At the r²SCAN level, Mg2Hg4Se5S (Cm) (+0.75% biaxial strain in the (100) plane) (remark: without LO-TO splitting) shows a maximum zone-center phonon frequency (no LO-TO splitting) of 335 1/cm.

At the PET-OMat-S (machine-learned potential) level, In5Ga2P5As2 (R3m) (remark: without LO-TO splitting) shows a maximum zone-center phonon frequency (no LO-TO splitting) of 342 1/cm.

According to PET-OMAD-S (machine-learned potential), LiInCu4 (F-43m) has a ΔH_f of -0.09 eV atom⁻¹.

According to GGA-PBEsol, BaSr2CaTe4 (Cmmm) has an ε_s of 12.1.

According to MACE-MPA-0 (machine-learned potential), AgAlSiO4 (I-4) has a volume of 14.2 A^3/atom.

At the r2SCAN+D4+SOC level, MgSiPBi (I212121) (remark: doubtful: the gap is so narrow that the bands may be inverted) shows a hole effective mass (harmonic mean over directions) of 0.144 m_0.

According to GGA-PBEsol, TiSi2C3 (P63mc) has an elastic constant C13 of 90.82 GPa, an elastic constant C33 of 419.3 GPa, an elastic constant C44 of 33.35 GPa, a VRH Poisson's ratio of 0.319, a longitudinal wave velocity of the polycrystalline aggregate of 9.437 km/s and an isotropic aggregate V_S of 4.868 km/s.

According to r2SCANh, BaSrMgMoO6 (F-43m) has a calculated band gap of 3.27 eV.